Relaxed structures from a DFT study of F on O's site next to Y on Hf's site in HfO2 (P21/c); on the O site with 3 Hf at a mean 2.08 Å

They can include metastable forms, forms that only their symmetry keeps from distorting, and reference structures, such as a clean host or a free molecule. Many lattices were held, and may come from another functional. Learned potentials proposed many of the starting structures, and made any amorphous part.

A supercell with the defect (1 F, 47 Hf, 95 O and 1 Y atoms, charge +1, net moment 1 μB), relaxed in HSE06:
144
Lattice="-4.2489 10.3633 -5.2169 4.2489 10.3633 5.2169 11.0918 -5.1816 -5.2374" pbc="T T T"
Y 7.696 5.277 -8.956
O 6.161 6.555 -7.862
O 6.589 3.793 -7.695
O 6.644 9.053 -7.732
O 8.477 0.889 -7.05
O 3.346 6.042 -7.029
O 8.466 11.19 -7.02
O 8.616 6.192 -6.935
Hf 5.063 10.161 -6.767
Hf 5.058 4.962 -6.745
Hf 7.288 2.371 -6.31
Hf 2.192 7.565 -6.32
Hf 7.189 7.618 -6.267
O 9.031 8.526 -6.113
O 9.027 -1.708 -6.03
O 3.898 3.453 -6.025
O 8.994 3.538 -6.033
O 3.919 8.635 -6.034
O -1.224 8.661 -6.008
O 10.892 -3.877 -5.401
O 10.84 11.584 -5.353
O 5.735 1.253 -5.349
O 10.849 1.253 -5.35
O 0.634 6.439 -5.349
O 5.703 6.426 -5.303
O 10.878 6.41 -5.331
O 0.612 11.641 -5.33
O 5.719 11.611 -5.343
O 6.208 3.926 -5.102
O 1.104 9.119 -5.12
O 6.209 9.107 -5.118
O 8.05 1.724 -4.435
O 2.918 6.919 -4.412
O 8.001 6.924 -4.4
O 2.92 12.097 -4.422
O 8.015 12.085 -4.435
F -2.119 12.158 -4.384
Hf 9.723 13.141 -4.164
Hf 9.77 -2.379 -4.148
Hf 4.643 2.804 -4.142
Hf 9.756 2.816 -4.147
Hf -0.452 7.977 -4.144
Hf 4.63 7.983 -4.125
Hf 9.754 7.953 -4.148
Hf -0.332 13.242 -4.128
Hf 4.652 13.17 -4.147
Hf 6.868 0.214 -3.716
Hf 11.99 0.209 -3.71
Hf 1.76 5.402 -3.713
Hf 6.858 5.392 -3.684
Hf 11.993 5.395 -3.699
Hf 1.77 10.577 -3.704
Hf 6.861 10.58 -3.697
Hf 11.972 10.574 -3.723
Hf 6.871 15.76 -3.712
O 8.598 9.498 -3.471
O 8.59 -0.869 -3.434
O 3.47 4.308 -3.413
O 8.582 4.315 -3.418
O -1.509 9.489 -3.351
O 3.488 9.515 -3.429
O 3.493 14.691 -3.432
O 8.596 14.688 -3.437
O 5.303 1.334 -2.733
O 10.42 1.342 -2.743
O 0.196 6.511 -2.728
O 5.29 6.518 -2.71
O 10.413 6.512 -2.737
O 0.192 11.715 -2.719
O 5.3 11.699 -2.729
O 10.411 11.675 -2.749
O 5.307 16.889 -2.74
O 5.787 -1.328 -2.511
O 5.775 3.845 -2.496
O 10.889 3.85 -2.524
O 0.664 3.855 -2.518
O 0.766 9.009 -2.479
O 5.783 9.028 -2.509
O 10.899 9.017 -2.523
O 0.704 14.221 -2.51
O 5.791 14.208 -2.512
O 2.477 0.878 -1.762
O 7.605 0.868 -1.827
O 2.499 6.028 -1.811
O 7.602 6.041 -1.796
O 12.732 6.059 -1.831
O 2.491 11.224 -1.804
O 7.613 11.228 -1.827
O 2.514 16.422 -1.814
Hf 9.335 10.146 -1.558
Hf 4.21 -0.209 -1.529
Hf -0.916 4.985 -1.531
Hf 4.217 4.967 -1.531
Hf 9.327 4.968 -1.536
Hf -0.76 10.086 -1.503
Hf 4.219 10.15 -1.529
Hf -0.891 15.323 -1.538
Hf 4.233 15.335 -1.543
Hf 1.291 2.431 -1.17
Hf 6.45 2.373 -1.106
Hf 11.533 2.372 -1.109
Hf 1.357 7.527 -1.077
Hf 6.44 7.564 -1.093
Hf 11.559 7.561 -1.098
Hf 1.337 12.739 -1.075
Hf 6.436 12.735 -1.094
Hf 1.315 17.915 -1.085
O 3.053 3.449 -0.78
O 8.163 3.448 -0.823
O 13.221 3.463 -0.841
O 3.068 8.623 -0.807
O 8.166 8.642 -0.829
O 3.044 13.83 -0.819
O 4.88 6.44 -0.107
O 9.996 6.443 -0.127
O 4.869 11.621 -0.127
O 0.157 19.379 0.029
O 0.268 3.916 0.11
O 5.385 3.947 0.109
O 10.459 3.924 0.093
O 0.262 9.079 0.114
O 5.363 9.115 0.103
O 10.473 9.111 0.09
O 0.209 14.27 0.096
O 5.353 14.292 0.098
O 2.081 6.89 0.814
O 7.186 6.934 0.799
O 12.314 6.897 0.784
O 2.071 12.089 0.8
O 7.172 12.085 0.801
O 2.056 17.275 0.801
Hf 3.8 7.986 1.078
Hf 8.909 8.002 1.068
Hf 3.779 13.176 1.059
Hf 6.043 5.433 1.526
Hf 6.006 10.575 1.519
O 2.628 4.291 1.795
O 2.62 9.495 1.8
O 7.729 9.508 1.807
O 2.606 14.68 1.8
O 4.436 6.506 2.504
O 4.447 11.712 2.467
O 4.927 9.029 2.699
Hf 3.348 10.136 3.68
